Relaxed structures from a DFT study of interstitial Co at the 90° Shockley partial in Si (Fd-3m)

They can include metastable forms and reference structures, such as a clean host or a free molecule. Learned potentials proposed many of the starting structures, and made any amorphous part.

The defect in the dipole's cell (CoSi576, charge +1, net moment 2 μB), relaxed in r2SCAN:
577
Lattice="18.8433 -18.9121 -0.0004 21.0148 18.9121 -0.0003 0 0 15.3992" pbc="T T T"
Si 23.082 -12.991 0.043
Si 18.671 -12.201 0.041
Si 25.256 -12.16 0.034
Si 11.93 -9.846 0.034
Si 14.169 -9.046 0
Si 9.706 -5.786 0.048
Si 30.72 5.801 0.048
Si 26.256 9.059 0.001
Si 28.495 9.859 0.034
Si 15.171 12.166 0.039
Si 21.754 12.212 0.042
Si 17.344 13.004 0.048
Si 21.007 -16.151 0.105
Si 16.557 -15.346 0.096
Si 16.455 -12.987 0.05
Si 7.475 -6.654 0.054
Si 9.695 -3.371 0.068
Si 31.776 -2.886 0.137
Si 5.066 -2.748 0.111
Si 35.36 2.762 0.111
Si 8.647 2.896 0.127
Si 30.732 3.385 0.069
Si 4.34 3.568 0.103
Si 32.951 6.667 0.053
Si 23.969 12.999 0.051
Si 17.244 15.356 0.103
Si 23.87 15.359 0.096
Si 19.42 16.164 0.106
Si 37.947 -0.391 0.198
Si 2.481 0.404 0.198
Si 4.738 -0.392 0.264
Si 35.69 0.406 0.264
Si 31.351 -0.6 0.528
Si 9.09 0.617 0.533
Si 29.087 -0.565 1.413
Si 11.36 0.627 1.421
Si 15.744 -0.395 1.686
Si 22.414 -0.382 1.748
Si 18.006 0.397 1.748
Si 24.676 0.408 1.687
Si 26.303 -5.948 1.836
Co 28.556 -5.232 1.83
Si 26.432 -3.581 1.803
Si 13.148 -3.472 1.822
Si 19.899 -3.539 1.822
Si 28.647 -2.836 1.793
Si 15.449 -2.74 1.815
Si 22.135 -2.731 1.812
Si 18.286 2.745 1.811
Si 24.974 2.753 1.816
Si 11.777 2.909 1.781
Si 27.274 3.486 1.823
Si 13.991 3.594 1.798
Si 20.522 3.552 1.823
Si 14.055 5.932 1.839
Si 15.293 -9.837 1.93
Si 21.938 -9.849 1.915
Si 28.519 -9.811 1.861
Si 17.525 -9.053 1.917
Si 24.139 -9.055 1.904
Si 30.745 -6.788 1.857
Si 17.557 -6.691 1.873
Si 24.106 -6.713 1.862
Si 13.085 -5.853 1.878
Si 19.789 -5.898 1.863
Si 20.632 5.911 1.864
Si 27.34 5.867 1.879
Si 16.261 6.702 1.862
Si 22.865 6.702 1.874
Si 9.686 6.786 1.856
Si 16.285 9.046 1.905
Si 22.899 9.065 1.918
Si 11.894 9.804 1.862
Si 25.13 9.849 1.93
Si 18.48 9.854 1.917
Si 17.694 -16.141 2.029
Si 19.892 -15.349 2.022
Si 13.092 -13.013 1.984
Si 19.784 -12.994 1.972
Si 15.319 -12.207 1.97
Si 21.982 -12.202 1.962
Si 10.815 -9.023 1.96
Si 10.827 -6.618 1.961
Si 32.921 -5.968 1.966
Si 6.318 -5.885 1.984
Si 32.869 -3.642 2.04
Si 6.244 -3.513 2.023
Si 34.997 -2.751 2.039
Si 8.465 -2.649 2.03
Si 31.962 2.663 2.031
Si 5.437 2.767 2.038
Si 34.183 3.527 2.023
Si 7.566 3.657 2.04
Si 7.505 5.988 1.965
Si 29.597 6.632 1.961
Si 29.61 9.036 1.96
Si 18.444 12.208 1.964
Si 25.107 12.219 1.97
Si 20.641 13.005 1.973
Si 20.534 15.36 2.023
Si 22.731 16.153 2.029
Si 1.41 -0.399 2.117
Si 39.017 0.411 2.117
Si 34.625 -0.406 2.214
Si 5.804 0.421 2.213
Si 8.085 -0.311 2.393
Si 32.344 0.326 2.395
Si 12.374 -0.304 3.416
Si 28.047 0.32 3.424
Si 25.754 -0.394 3.586
Si 14.668 0.406 3.586
Si 29.645 -3.736 3.746
Si 16.551 -3.538 3.746
Si 23.202 -3.526 3.738
Si 18.813 -2.748 3.743
Si 25.427 -2.739 3.727
Si 12.024 -2.646 3.739
Si 19.083 -0.398 3.679
Si 21.338 0.411 3.68
Si 14.998 2.749 3.715
Si 28.401 2.662 3.74
Si 21.609 2.762 3.744
Si 17.221 3.54 3.74
Si 23.871 3.55 3.747
Si 10.774 3.755 3.732
Si 18.636 -9.842 3.847
Si 25.226 -9.825 3.837
Si 27.427 -9.058 3.782
Si 20.851 -9.049 3.837
Si 14.197 -6.666 3.808
Si 20.875 -6.691 3.794
Si 27.421 -6.735 3.773
Si 29.667 -6.07 3.815
Si 16.451 -5.9 3.793
Si 23.087 -5.881 3.795
Si 17.326 5.896 3.782
Si 23.972 5.913 3.794
Si 10.781 6.06 3.771
Si 12.998 6.739 3.766
Si 19.54 6.7 3.794
Si 26.226 6.678 3.809
Si 13.005 9.061 3.786
Si 19.573 9.058 3.837
Si 15.201 9.835 3.833
Si 21.787 9.852 3.848
Si 16.556 -15.347 3.946
Si 16.455 -12.987 3.9
Si 23.082 -12.991 3.894
Si 18.671 -12.201 3.891
Si 25.256 -12.16 3.885
Si 11.93 -9.846 3.884
Si 14.169 -9.046 3.85
Si 7.475 -6.654 3.904
Si 9.706 -5.786 3.898
Si 9.695 -3.37 3.918
Si 30.731 3.384 3.919
Si 30.719 5.8 3.898
Si 32.95 6.667 3.903
Si 26.256 9.059 3.851
Si 28.495 9.859 3.884
Si 15.171 12.168 3.884
Si 21.755 12.212 3.892
Si 17.344 13.004 3.893
Si 23.97 12.999 3.901
Si 23.87 15.359 3.946
Si 21.007 -16.151 3.955
Si 31.783 -2.889 3.971
Si 5.066 -2.748 3.961
Si 37.946 -0.391 4.048
Si 2.481 0.404 4.048
Si 35.36 2.761 3.961
Si 8.647 2.896 3.977
Si 4.34 3.568 3.953
Si 17.245 15.356 3.955
Si 19.421 16.164 3.956
Si 4.738 -0.392 4.114
Si 35.69 0.406 4.116
Si 31.334 -0.611 4.382
Si 9.089 0.618 4.383
Si 29.065 -0.619 5.274
Si 11.36 0.628 5.271
Si 15.744 -0.395 5.536
Si 24.677 0.406 5.537
Si 28.632 -2.897 5.643
Si 22.414 -0.383 5.598
Si 18.006 0.396 5.598
Si 11.777 2.909 5.631
Si 13.991 3.596 5.647
Si 28.518 -9.799 5.713
Si 30.764 -6.803 5.746
Si 17.556 -6.691 5.723
Si 24.165 -6.697 5.713
Si 13.085 -5.852 5.728
Si 19.789 -5.898 5.715
Si 26.368 -5.913 5.691
Si 26.423 -3.58 5.661
Si 13.148 -3.472 5.671
Si 19.9 -3.539 5.671
Si 15.449 -2.74 5.665
Si 22.137 -2.732 5.661
Si 18.287 2.745 5.661
Si 24.975 2.752 5.665
Si 27.275 3.485 5.673
Si 20.522 3.552 5.673
Si 14.054 5.935 5.687
Si 20.632 5.911 5.714
Si 27.34 5.865 5.729
Si 16.26 6.703 5.712
Si 22.864 6.702 5.724
Si 9.684 6.796 5.706
Si 11.905 9.794 5.712
Si 13.091 -13.015 5.834
Si 19.785 -12.993 5.822
Si 15.318 -12.208 5.82
Si 21.983 -12.199 5.813
Si 15.293 -9.837 5.78
Si 21.945 -9.845 5.766
Si 17.525 -9.054 5.767
Si 10.814 -9.023 5.81
Si 24.141 -9.039 5.756
Si 10.827 -6.618 5.811
Si 32.934 -5.977 5.819
Si 6.318 -5.886 5.834
Si 7.506 5.99 5.816
Si 29.597 6.631 5.811
Si 16.283 9.047 5.755
Si 29.61 9.036 5.81
Si 22.899 9.065 5.767
Si 25.13 9.848 5.781
Si 18.479 9.855 5.766
Si 18.441 12.208 5.813
Si 25.107 12.219 5.82
Si 20.639 13.004 5.822
Si 17.695 -16.141 5.879
Si 19.892 -15.349 5.872
Si 32.857 -3.648 5.892
Si 6.244 -3.513 5.873
Si 34.987 -2.756 5.887
Si 8.465 -2.649 5.88
Si 31.96 2.66 5.879
Si 5.437 2.768 5.888
Si 34.181 3.525 5.873
Si 7.566 3.658 5.889
Si 20.534 15.36 5.873
Si 22.731 16.153 5.879
Si 1.41 -0.399 5.967
Si 39.016 0.412 5.967
Si 34.621 -0.409 6.063
Si 5.804 0.421 6.062
Si 8.085 -0.311 6.242
Si 32.34 0.321 6.241
Si 12.374 -0.304 7.266
Si 28.049 0.315 7.27
Si 25.754 -0.391 7.438
Si 14.668 0.406 7.436
Si 19.083 -0.398 7.529
Si 21.338 0.411 7.53
Si 27.419 -9.051 7.639
Si 20.884 -6.69 7.642
Si 27.424 -6.732 7.617
Si 29.639 -6.048 7.632
Si 16.452 -5.9 7.643
Si 23.099 -5.885 7.632
Si 29.652 -3.745 7.587
Si 16.552 -3.537 7.595
Si 23.198 -3.528 7.591
Si 18.813 -2.749 7.592
Si 25.417 -2.733 7.575
Si 12.024 -2.645 7.589
Si 14.998 2.749 7.564
Si 28.401 2.657 7.588
Si 21.61 2.762 7.593
Si 17.221 3.54 7.589
Si 23.871 3.549 7.596
Si 10.772 3.757 7.581
Si 17.325 5.896 7.632
Si 23.972 5.912 7.643
Si 10.779 6.063 7.62
Si 12.999 6.736 7.618
Si 19.539 6.7 7.643
Si 13.006 9.056 7.642
Si 23.081 -12.993 7.744
Si 18.671 -12.201 7.741
Si 25.254 -12.161 7.734
Si 11.93 -9.847 7.734
Si 18.637 -9.841 7.696
Si 25.224 -9.828 7.685
Si 14.169 -9.046 7.7
Si 20.852 -9.048 7.685
Si 14.197 -6.666 7.658
Si 9.705 -5.786 7.748
Si 30.719 5.798 7.748
Si 26.226 6.677 7.659
Si 19.572 9.058 7.686
Si 26.256 9.058 7.701
Si 15.201 9.833 7.685
Si 21.787 9.852 7.698
Si 28.495 9.859 7.734
Si 15.176 12.166 7.741
Si 21.754 12.212 7.741
Si 17.347 13.004 7.746
Si 21.006 -16.152 7.805
Si 16.556 -15.347 7.796
Si 16.455 -12.987 7.75
Si 7.475 -6.654 7.754
Si 9.695 -3.37 7.768
Si 31.777 -2.883 7.829
Si 5.066 -2.748 7.811
Si 35.359 2.76 7.811
Si 8.647 2.896 7.827
Si 30.73 3.382 7.768
Si 4.339 3.567 7.803
Si 32.95 6.666 7.753
Si 23.969 12.999 7.75
Si 17.241 15.355 7.803
Si 23.869 15.359 7.796
Si 19.417 16.163 7.805
Si 37.945 -0.392 7.898
Si 2.48 0.403 7.898
Si 4.737 -0.392 7.963
Si 35.688 0.404 7.964
Si 31.335 -0.605 8.233
Si 9.089 0.618 8.232
Si 29.066 -0.616 9.124
Si 11.36 0.628 9.121
Si 15.744 -0.394 9.386
Si 22.415 -0.384 9.448
Si 18.007 0.396 9.448
Si 24.677 0.41 9.387
Si 26.366 -5.923 9.538
Si 26.432 -3.586 9.5
Si 13.149 -3.472 9.521
Si 19.898 -3.54 9.522
Si 28.644 -2.896 9.484
Si 15.45 -2.739 9.515
Si 22.132 -2.732 9.511
Si 18.286 2.745 9.511
Si 24.974 2.754 9.515
Si 11.776 2.911 9.48
Si 27.276 3.482 9.522
Si 13.991 3.593 9.497
Si 20.522 3.551 9.522
Si 14.056 5.931 9.537
Si 15.294 -9.837 9.629
Si 21.945 -9.845 9.615
Si 28.52 -9.8 9.561
Si 17.526 -9.053 9.616
Si 24.14 -9.039 9.603
Si 30.745 -6.792 9.558
Si 17.56 -6.69 9.572
Si 24.163 -6.695 9.561
Si 13.084 -5.853 9.578
Si 19.793 -5.899 9.563
Si 20.631 5.91 9.564
Si 27.34 5.863 9.579
Si 16.26 6.702 9.562
Si 22.865 6.7 9.574
Si 9.684 6.796 9.556
Si 16.284 9.046 9.605
Si 22.899 9.064 9.617
Si 11.903 9.805 9.561
Si 25.13 9.848 9.63
Si 18.479 9.854 9.617
Si 17.694 -16.141 9.728
Si 19.891 -15.349 9.721
Si 13.092 -13.014 9.684
Si 19.785 -12.993 9.672
Si 15.319 -12.207 9.669
Si 21.983 -12.199 9.662
Si 10.814 -9.023 9.66
Si 10.827 -6.619 9.661
Si 32.92 -5.979 9.667
Si 6.318 -5.886 9.684
Si 32.859 -3.648 9.74
Si 6.244 -3.514 9.723
Si 34.987 -2.756 9.739
Si 8.465 -2.649 9.73
Si 31.96 2.662 9.729
Si 5.437 2.767 9.738
Si 34.182 3.526 9.722
Si 7.566 3.658 9.739
Si 7.506 5.99 9.665
Si 29.597 6.631 9.66
Si 29.61 9.035 9.66
Si 18.444 12.208 9.664
Si 25.106 12.219 9.669
Si 20.641 13.004 9.673
Si 20.531 15.36 9.723
Si 22.729 16.152 9.729
Si 1.409 -0.4 9.816
Si 39.016 0.411 9.816
Si 34.621 -0.409 9.913
Si 5.804 0.421 9.912
Si 8.085 -0.311 10.092
Si 32.341 0.325 10.091
Si 12.374 -0.304 11.115
Si 28.05 0.314 11.118
Si 25.755 -0.392 11.286
Si 14.668 0.406 11.286
Si 29.652 -3.745 11.435
Si 16.552 -3.537 11.446
Si 23.199 -3.529 11.439
Si 18.814 -2.749 11.444
Si 25.417 -2.733 11.408
Si 12.025 -2.646 11.438
Si 19.083 -0.398 11.379
Si 21.339 0.411 11.379
Si 14.998 2.75 11.415
Si 28.402 2.657 11.44
Si 21.61 2.762 11.443
Si 17.22 3.539 11.439
Si 23.871 3.549 11.447
Si 10.772 3.757 11.432
Si 18.637 -9.841 11.546
Si 25.223 -9.828 11.532
Si 27.419 -9.052 11.487
Si 14.169 -9.046 11.55
Si 20.852 -9.048 11.534
Si 14.198 -6.666 11.507
Si 20.884 -6.69 11.493
Si 27.424 -6.733 11.467
Si 29.639 -6.049 11.46
Si 16.452 -5.9 11.491
Si 23.099 -5.885 11.48
Si 17.325 5.896 11.482
Si 23.972 5.912 11.494
Si 10.779 6.062 11.469
Si 12.999 6.733 11.466
Si 19.539 6.7 11.493
Si 26.226 6.677 11.507
Si 13.007 9.052 11.483
Si 19.572 9.058 11.537
Si 15.201 9.833 11.534
Si 21.787 9.851 11.548
Si 16.556 -15.347 11.645
Si 16.456 -12.987 11.6
Si 23.081 -12.993 11.593
Si 18.671 -12.201 11.59
Si 25.254 -12.161 11.583
Si 11.93 -9.846 11.584
Si 7.475 -6.654 11.603
Si 9.705 -5.786 11.598
Si 9.695 -3.37 11.618
Si 30.73 3.384 11.617
Si 30.719 5.8 11.598
Si 32.95 6.667 11.603
Si 26.256 9.058 11.55
Si 28.495 9.859 11.584
Si 15.175 12.167 11.582
Si 21.754 12.212 11.592
Si 17.346 13.003 11.595
Si 23.969 12.999 11.601
Si 23.869 15.359 11.646
Si 21.006 -16.152 11.654
Si 31.777 -2.883 11.677
Si 5.066 -2.748 11.661
Si 37.946 -0.392 11.748
Si 2.48 0.403 11.748
Si 35.359 2.761 11.66
Si 8.646 2.896 11.676
Si 4.339 3.566 11.652
Si 17.239 15.355 11.655
Si 19.416 16.163 11.657
Si 4.737 -0.393 11.813
Si 35.69 0.406 11.812
Si 31.337 -0.605 12.082
Si 9.089 0.618 12.082
Si 29.068 -0.618 12.974
Si 11.36 0.627 12.97
Si 15.744 -0.395 13.235
Si 24.679 0.405 13.237
Si 26.424 -3.58 13.338
Si 28.634 -2.899 13.329
Si 22.416 -0.383 13.298
Si 18.006 0.396 13.297
Si 11.777 2.909 13.329
Si 13.991 3.596 13.349
Si 28.518 -9.799 13.409
Si 30.767 -6.811 13.366
Si 17.557 -6.69 13.422
Si 24.165 -6.697 13.409
Si 13.085 -5.853 13.427
Si 19.789 -5.898 13.41
Si 26.367 -5.912 13.382
Si 13.148 -3.472 13.371
Si 19.901 -3.539 13.373
Si 15.449 -2.74 13.364
Si 22.138 -2.731 13.361
Si 18.286 2.745 13.36
Si 24.975 2.751 13.367
Si 27.275 3.486 13.37
Si 20.522 3.551 13.372
Si 14.054 5.934 13.389
Si 20.632 5.91 13.414
Si 27.34 5.867 13.428
Si 16.26 6.703 13.412
Si 22.864 6.701 13.424
Si 9.684 6.796 13.407
Si 11.906 9.788 13.408
Si 13.092 -13.013 13.533
Si 19.785 -12.993 13.521
Si 15.319 -12.207 13.519
Si 21.983 -12.199 13.511
Si 15.294 -9.836 13.479
Si 21.945 -9.845 13.464
Si 17.525 -9.053 13.465
Si 10.815 -9.023 13.51
Si 24.142 -9.039 13.451
Si 10.827 -6.619 13.51
Si 32.931 -5.977 13.516
Si 6.318 -5.886 13.534
Si 7.506 5.989 13.514
Si 29.597 6.632 13.51
Si 16.283 9.047 13.455
Si 29.61 9.036 13.51
Si 22.899 9.064 13.467
Si 25.13 9.848 13.48
Si 18.478 9.854 13.467
Si 18.441 12.208 13.514
Si 25.106 12.219 13.519
Si 20.639 13.004 13.523
Si 17.695 -16.141 13.578
Si 19.892 -15.349 13.571
Si 32.852 -3.647 13.591
Si 6.244 -3.514 13.572
Si 34.984 -2.756 13.591
Si 8.465 -2.649 13.579
Si 31.961 2.665 13.579
Si 5.437 2.767 13.587
Si 34.183 3.527 13.572
Si 7.566 3.658 13.589
Si 20.534 15.36 13.572
Si 22.731 16.153 13.579
Si 1.41 -0.399 13.666
Si 39.017 0.412 13.666
Si 34.625 -0.408 13.761
Si 5.804 0.421 13.762
Si 8.085 -0.312 13.942
Si 32.348 0.329 13.935
Si 12.374 -0.304 14.965
Si 28.045 0.327 14.955
Si 25.756 -0.394 15.14
Si 14.668 0.406 15.136
Si 19.083 -0.397 15.229
Si 21.338 0.411 15.229
Si 27.428 -9.055 15.344
Si 20.876 -6.691 15.341
Si 27.421 -6.731 15.309
Si 29.675 -6.07 15.269
Si 16.452 -5.9 15.342
Si 23.088 -5.881 15.318
Si 29.653 -3.749 15.275
Si 16.551 -3.537 15.296
Si 23.203 -3.526 15.292
Si 18.813 -2.748 15.293
Si 25.429 -2.741 15.258
Si 12.024 -2.646 15.288
Si 14.999 2.749 15.264
Si 28.401 2.666 15.288
Si 21.61 2.762 15.293
Si 17.221 3.539 15.289
Si 23.871 3.55 15.296
Si 10.773 3.754 15.28
Si 17.326 5.896 15.332
Si 23.972 5.913 15.343
Si 10.781 6.059 15.317
Si 12.998 6.738 15.32
Si 19.54 6.7 15.343
Si 13.004 9.06 15.341
Si 18.636 -9.842 15.396
Si 25.226 -9.824 15.38
Si 20.851 -9.049 15.383
Si 14.197 -6.665 15.357
Si 26.226 6.678 15.358
Si 19.573 9.058 15.386
Si 15.201 9.833 15.386
Si 21.787 9.852 15.397
